r²SCAN gives monoclinic ZnZrNb2O8 (space group C2/c) a computed band gap of 3.76 eV.